Simulation summary

An In atom (bonded to 6 O at 2.13 to 2.52 Å) in InGaZnO4 in the amorphous state (melt-quench model no. 1, without defects) was studied in r²SCAN (remark: such values missed their lab check, which had only other elements; a learned potential made the glass), where its quadrupole coupling C_Q of ¹¹⁵In equals 167 MHz and its field-gradient asymmetry η equals 0.59.